Compound & Space group & System & Functional & Remark & Result \\
\hline
H-covered GaN(0001) & - & band of the Ga-H stretch of GaH bonded to three N (2 modes per cell) at the reacting site before the step H* + H* → H2(g) (at two neighbouring top atoms (Ga-H and Ga-H); with H on three top atoms in four), slab model with a cell area of 1.0 nm² & DFT-PBEsol & - & ω_harm (intensity-weighted mean) 1945 cm^-1 \\
α-cristobalite SiO₂(101) surface with a single-silanol density of 4.9 nm⁻² & - & reaction O-H* + Sb(NMe2)3 → O-Sb(NMe2)2* + HNMe2 (first ligand exchange), 1.63 nm² simulation cell & r2SCAN+rVV10 & not checked against measurements & pre-reaction adsorption energy, negative when bound -1.06 eV; ΔE_rxn from the separated reactants to the separated products -1.17 eV; reaction energy from separated reactants to adsorbed products, before desorption -1.17 eV; E_des (product) 0.00 eV \\
β-Ga2O3 & C2/m & Ca on Ga's site next to interstitial Ga, charge +1, spin 1/2, on the Ga site with 6 O at a mean 2.00 Å, about C1 symmetry, nucleus: O with 3 Ga at 1.82 to 1.84 Å, 1.82 Å from the atom with the most spin & DFT-HSE06 & this charge is never the stable one & ¹⁷O Fermi contact term -83.2 MHz; electron–nuclear dipolar coupling constant T for ¹⁷O (A∥ = A_iso + 2T) -7.95 MHz; nuclear quadrupole coupling constant of ¹⁷O 6.16 MHz; asymmetry parameter of the electric-field-gradient (EFG) tensor 0.02; integrated spin magnetization in the atom's Voronoi volume 0.056 electrons; spin-up minus spin-down s occupation in the atom's PAW sphere 0.009 electrons \\
bare Ru(0001) slab & - & one impact of a neutral 25 eV F atom, normal incidence, impact parameter 0.77 Å to a topmost Ru and 1.30 Å to a second Ru 2.0 Å below the top, T = 0 K, at maximum force on the projectile & PBEsol on r2SCAN geometries & not checked against measurements; one trajectory, not a mean & potential energy relative to the slab at rest and the projectile at infinity 13.11 eV \\
monoclinic HfO₂ & P2₁/c & Se incorporated on the O sublattice (Se_O), 3-fold coordinated O site, q = 0, Se off-center after relaxation, defect density 1e20 cm⁻³ & PBEsol (partly with r2SCAN force constants) + T-matrix and Boltzmann transport & the same calculation in r2SCAN missed its lab check; the host's anharmonic force constants fit less well than usual & mean inverse phonon lifetime at 1.5 THz from the defect mass difference alone 0.22 ns⁻¹; mean inverse phonon lifetime at 2 THz from the defect mass difference alone 1.0 ns⁻¹; mean inverse phonon lifetime at 3 THz from the defect mass difference alone 21 ns⁻¹; mean inverse phonon lifetime at 4 THz from the defect mass difference alone 12 ns⁻¹; mean inverse phonon lifetime at 6 THz from the defect mass difference alone 27 ns⁻¹; mean inverse phonon lifetime at 8 THz from the defect mass difference alone 46 ns⁻¹ \\
AlNi & Pm3̄m & free-standing 1.94 nm diameter [110] nanowire, 102 atoms per unit cell, composition Al₅₁Ni₅₁, T = 300 K, transport along the wire axis & PBEsol on rescaled r2SCAN geometries & not checked against measurements & ballistic conductance 22.3 G₀; Sharvin conductance per unit cross section GSh/A 0.585 ×10¹⁵ S/m²; specific ballistic conductance (G/A) divided by its bulk value 0.567; bulk-normalized conductivity (CRTA, same τ as bulk) 0.329 \\
alpha-Al₂O₃ & R3̄c & Ge–Ge defect pair (Ge_Al–Ge_Al), charge -1, spin 1/2, about C1 symmetry, nucleus: O with 3 Al at 1.81 to 1.97 Å and 1 Ge at 1.97 Å, 1.97 Å from the atom with the most spin & PBEsol on HSE06 geometries & this charge is never the stable one & ¹⁷O Fermi contact term -99.5 MHz; electron–nuclear dipolar coupling constant T for ¹⁷O (A∥ = A_iso + 2T) -17.1 MHz; nuclear quadrupole coupling constant of ¹⁷O 2.27 MHz; integrated spin magnetization in the atom's Voronoi volume 0.107 electrons \\
thermal ALD of Mo₂N on Mo/N-terminated β-Mo₂N(001) from MoF₅, then (CH₃)₃CNH₂ & - & doses: 10 Pa for 2 s then 100 Pa for 10 s, with 5 s purges & a mean-field microkinetic model on RPBE//rev-vdW-DF2 (worse than guessing on published processes) & this model missed its lab check; the model lacks some of a nitride's states, so a lack of growth may be false; growth from the precursor alone may be false; no growth of Mo2N; that may be false, as this functional puts deposition too far uphill & net Mo GPC at 100 °C 0.00 atoms/nm²; net N GPC at 100 °C 0.00 atoms/nm²; net Mo GPC at 200 °C 0.00 atoms/nm²; net N GPC at 200 °C 0.00 atoms/nm² \\
F* on Si-terminated Mo₃Si(110) pre-covered with 14.8 Si nm⁻² & - & periodic surface cell of 1.35 square nanometres & r2SCAN+rVV10//rev-vdW-DF2 & the same calculation in rev-vdW-DF2 missed its lab check on clean surfaces; the surface itself rearranges; the layer rearranges into a higher form than its reference, and a lower one may exist; an adsorbed state may be short-lived; the layer has a lower arrangement that the search missed & Ead (negative = bound) -4.98 eV; shift in adsorption energy vs. the clean surface (positive if weaker) -0.06 eV \\
4H-SiC & - & F–Sc defect pair (Fᵢ–Sc_Si), lowest-energy configuration for each charge state & DFT-HSE06 & not checked against measurements & transition level ε(0/-2) measured from the VBM 1.61 eV; pressure coefficient of ε(0/-2) − EV -5 meV/GPa; pressure coefficient of EC − ε(0/-2) 8 meV/GPa \\
AlN(10-10), with one OH on each top Al and one H on each top N & - & band of the rock of CH3 bonded to N (mixed with the antisymmetric N-C stretch of CH3 bonded to N; the 3rd highest in wavenumber of 3 such; 6 modes per cell) at the reacting site after the step O-H* + Hf(NMe2)4 → O-Hf(NMe2)3* + HNMe2, 0.9 nm² cell & r2SCAN+rVV10 & not checked against measurements; noisy force constants; the product may have lower forms & infrared band strength per cell for out-of-plane polarisation 2.4 km/mol \\
amorphous In-Ga-Zn oxide (In:Ga:Zn = 2:1:3) & - & In atom (bonded to 6 O; 3.62 Å from the defect) at interstitial H (charge -1; as a hydroxyl; nearest metals In at 2.3 Å, In at 2.5 Å, Zn at 2.5 Å, Zn at 2.6 Å and Zn at 2.7 Å) & DFT-r2SCAN & not checked against measurements; a learned potential made the glass; metals trap two of the electrons, and in HSE06 such forms are almost never as stable as charge +1; without the cell's charged background, about 0.2 eV higher per unit of positive charge; with the core hole its sign may differ & initial-state In 1s binding energy relative to the average for indium in the defect-free film -0.17 eV; In 1s binding energy shift in the initial-state approximation, relative to the same atom without the defect 0.20 eV \\
reaction AlH3(N(CH3)3)* → AlH2(N(CH3)3)* + H* on Al-terminated Al3Ta(110) precovered with 3.6 N(CH3)2 per nm² & - & periodic surface cell of 1.4 square nanometres & RPBE//rev-vdW-DF2 & the layer rearranges into a higher form than its reference, and a lower one may exist; any barrier to entering the layer is left out; only an estimate, as no saddle converged & transition-state level on the energy profile, with the gas-phase reactant as zero 0.89 eV \\
H₃PO₄ attack on the Si-O bond of the cluster Si(OH)₃-OC(O)CH₃ representing deposited SiO₂, aqueous phase & - & associative attack at 1 molar etchant, with 3 more water molecules included explicitly & ωB97M-V/C-PCM//B3LYP-D4 & this method missed its lab check & Gibbs free energy of the reactant complex relative to the separated reactants at 25 °C 10.4 kJ mol⁻¹; G_rel of the 1st TS (forming Si–O bond, 25 °C, zero at separated reactants) 29.1 kJ mol⁻¹; Gibbs free energy of the intermediate (adduct) relative to the separated reactants at 25 °C 22.9 kJ mol⁻¹; ΔGPC relative to isolated reactants (T = 25 °C) -15.3 kJ mol⁻¹ \\
β-Si3N4(0001) with 6.0 Cl and 6.0 NH per nm² & - & etch step (*N)2(*NH)SiCl + HF(g) + HF(g) → (*N)(*NH)SiClF + *NH + HF(g) (HF breaking the Si-N back bond (to *N), with a second HF as the proton's relay), 1.50 nm² cell & r2SCAN+rVV10 & - & product Si-F bond length (new bond) 1.59 angstrom; product N-H bond length (new bond) 1.02 angstrom \\
rutile SnO₂ & P4₂/mnm & Cu incorporated on the Sn sublattice (Cu_Sn), spin-polarized, total moment 3 μB at charge state 0 and 2 μB at charge state -1 & DFT-HSE06 & the spin is unsure & transition level ε(0/-1) measured from the VBM 0.76 eV; transition level ε(0/-1) measured down from the CBM 2.10 eV \\
tetragonal (P42/nmc) HfO₂:Y with Y at a cation-site fraction of 12.5% and compensating V_O at an O-site fraction of 3.12% & - & lattice-matched to the polar phase's (001) plane under 0% biaxial strain, own minimum-energy orientation, cation disorder from a single Hf₂₈Y₄O₆₂ SQS & HSE06 on r2SCAN+rVV10 geometries & the same calculation in r2SCAN+rVV10 missed its lab check; the tetragonal cell is distorted, and is tetragonal only on average & relative energy with respect to the ferroelectric Pca2_1 film 6.8 meV per formula unit \\
amorphous ternary oxide containing indium and gallium in a mole ratio of 2 to 1 & - & O atom (bonded to 1 In and 3 Ga at 1.95 to 2.34 Å), defect-free, melt-quenched sample 3 & DFT-r2SCAN & such values missed their lab check; a learned potential made the glass; the sign means little, as η is near 1 & oxygen-17 quadrupolar coupling C_Q -2.21 MHz; EFG tensor asymmetry 0.98 \\
gaseous InMe2(StBu) & - & name: (tert-butanethiolato)dimethylindium & binary-encounter-Bethe (BEB) theory on G0W0 levels//ωB97X-D3(BJ) & not checked against measurements & total electron-impact ionization cross section at 10 eV 0.576 Å²; total electron-impact ionization cross section at 12 eV 1.85 Å²; total electron-impact ionization cross section at 15 eV 4.91 Å²; total electron-impact ionization cross section at 20 eV 11.2 Å²; total electron-impact ionization cross section at 30 eV 19.7 Å²; total electron-impact ionization cross section at 50 eV 26.3 Å² \\
the product complex of the gas-phase ligand exchange Rh(Me-amd)(CO)2 + Al(CH3)3 → Rh(CH3)(CO)2 + Al(Me-amd)(CH3)2 & - & singlet; Me-amd: N,N'-dimethylacetamidinate & ωB97X-D3(BJ) & - & r(Al–N) for the bond made in the reaction 1.91 angstrom; Mayer bond order (MBO) of the Al–N bond created during the reaction 0.69 \\
baddeleyite (ZrO₂) & - & Hf–Cl defect pair (Hf_Zr–Cl_O), charge 0, spin 1/2, on the O site with 3 Zr at a mean 2.09 Å, about C1 symmetry, nucleus: Zr with 7 O at 2.06 to 2.30 Å, 3.3 Å from the atom with the most spin & DFT-HSE06 & hardly checked against measurements for such a metal; much of the isotropic part may be the PAW potential's error; the isotropic part is numerically unsure by about 3 MHz; the orbital term is left out, and may be large; the isotropic part lacks core polarization & isotropic component of the ⁹¹Zr hyperfine tensor 4.51 MHz \\
Nb4N3 & I4/mmm & Pd on Nb's site, the lowest of the inequivalent sites, rich limits set by the pure elements or spontaneous vacancies, ignoring other compounds & optB86b-vdW on r2SCAN geometries & not checked against measurements & heat of solution of bulk palladium at the Nb-rich limit 2.64 eV; heat of solution of bulk palladium at the N-rich limit 0.63 eV \\
loss of one H atom from adsorbed CH₃OH to the Mo(110) surface, leaving CH₂OH* and H*, at a CO precoverage of 7.1 per nm² & - & periodic surface cell of 1.12 square nanometres & harmonic transition-state theory on rev-vdW-DF2 & this method missed its lab check on clean surfaces' barriers; any barrier to entering the layer is left out & log₁₀ of the reaction probability per gas-surface collision at 300 °C, without blocking by the layer -0.6 \\
amorphous ternary oxide containing gallium and zinc in a mole ratio of 5 to 1 & - & O atom (bonded to 3 Ga; 3.38 Å from the defect) at interstitial H (charge -1; as a hydroxyl; nearest metals Ga at 2.3 Å, Ga at 2.3 Å, Zn at 3.0 Å, Ga at 3.0 Å and Ga at 3.1 Å) & LAK on r2SCAN geometries & such values missed their lab check; a learned potential made the glass; the structure isn't a minimum in HSE06; metals trap two of the electrons & oxygen-17 quadrupolar coupling C_Q 5.32 MHz \\